Computed values

Li$_{2}$CuSn$_{2}$ (space group I4$_{1}$/amd), (001) face, 9.6 Å film
functional: r2SCAN
avg. NN distance r$_{NN}$: 2.623 Å
slab thickness between the outermost nuclei: 8.071 Å
minimum nearest-neighbour distance: 2.551 Å

ilmenite-type ZnSnO3 (space group R-3), (11-20) surface, 10.6 Å film
functional: HSE06
avg. NN distance r$_{NN}$: 1.998 Å
slab thickness between the outermost nuclei: 9.906 Å
minimum nearest-neighbour distance: 1.944 Å

Ru$_{2}$Ir$_{2}$CuAl$_{3}$ (space group R$\bar{3}$m), (10$\bar{1}$0) face, 6.1 Å film
functional: PBEsol
avg. NN distance r$_{NN}$: 2.483 Å
slab thickness between the outermost nuclei: 5.030 Å
minimum nearest-neighbour distance: 2.352 Å

TiVO4 (space group I41md), (100) surface, 9.7 Å film
functional: r2SCAN
avg. NN distance r$_{NN}$: 1.843 Å
slab thickness between the outermost nuclei: 9.121 Å
minimum nearest-neighbour distance: 1.647 Å

Mg2AuAg (space group Fm-3m), (110) surface, 6.9 Å film
functional: r2SCAN
avg. NN distance r$_{NN}$: 2.788 Å
slab thickness between the outermost nuclei: 4.699 Å
minimum nearest-neighbour distance: 2.722 Å

Mo$_{2}$CoNi$_{2}$Si$_{4}$ (space group P$\bar{3}$m1), (10$\bar{1}$0) face, 13.0 Å film
functional: r2SCAN
avg. NN distance r$_{NN}$: 2.302 Å
slab thickness between the outermost nuclei: 12.01 Å
minimum nearest-neighbour distance: 2.202 Å

MgS$_{2}$ (space group R$\bar{3}$m), (11$\bar{2}$0) face, 3.9 Å film
functional: r2SCAN
avg. NN distance r$_{NN}$: 2.197 Å
slab thickness between the outermost nuclei: 2.341 Å
minimum nearest-neighbour distance: 2.096 Å

SrO$_{3}$ (space group Aea2), (100) face, 17.6 Å film
functional: HSE06
avg. NN distance r$_{NN}$: 1.696 Å
slab thickness between the outermost nuclei: 16.45 Å
minimum nearest-neighbour distance: 1.419 Å

MgLaSi$_{2}$ (space group I4$_{1}$/amd), (110) face, 6.0 Å film
functional: r2SCAN
avg. NN distance r$_{NN}$: 2.591 Å
slab thickness between the outermost nuclei: 4.742 Å
minimum nearest-neighbour distance: 2.268 Å

post-perovskite MgGeO3 (space group Cmcm), (110) surface, 10.8 Å film
functional: HSE06
avg. NN distance r$_{NN}$: 1.852 Å
slab thickness between the outermost nuclei: 10.06 Å
minimum nearest-neighbour distance: 1.777 Å

Pd$_{2}$Ni$_{2}$Zn$_{3}$ (space group R$\bar{3}$m), (10$\bar{1}$1) face, 7.0 Å film
functional: r2SCAN
avg. NN distance r$_{NN}$: 2.447 Å
slab thickness between the outermost nuclei: 6.040 Å
minimum nearest-neighbour distance: 2.416 Å

Mn$_{3}$Fe$_{5}$ (space group R$\bar{3}$m), (11$\bar{2}$0) face, 3.6 Å film
functional: PBEsol
remark: not the ground state; doubtful
avg. NN distance r$_{NN}$: 2.201 Å
slab thickness between the outermost nuclei: 2.199 Å
minimum nearest-neighbour distance: 2.015 Å